DFT results

* WNbS2Se2 (P3m1), neutral Li interstitial, 24-atom cell: optB86b-vdW (remark: doubtful) density of states within about 0.4 eV of the Fermi energy 0.302 states/eV per atom
* Mg4PdZn (C2/m), (100) surface, 20.1 Å film: PBEsol work function 2.55 eV
* Hf2NbTi2C5 (Imm2): PBEsol formation enthalpy -0.88 eV/atom
* L12 NiPt3: PBE density of states within about 0.4 eV of the Fermi energy 1.437 states/eV per atom, spin polarisation in the vicinity of the Fermi level -27.35 %, largest on-site spin moment 0.627 μ_B